Compound  Case  Theory  Remark  Energy of reaction with all species adsorbed separately [eV]
the reaction Ru(Me-amd)* → Ru* + Me-amd* on Ru(0001)  Me-amd: N,N'-dimethylacetamidinate  rev-vdW-DF2  this method puts whole depositions too far uphill  -0.22
conversion of the ring species cyclo[C(CH2CH3)CH2CH2CH2CHCH]* to cyclo[C(CH2CH3)CH2CH2CHCHCH]* with release of H* onto Mo(321)  -  r²SCAN+rVV10//rev-vdW-DF2  not checked against measurements  -0.56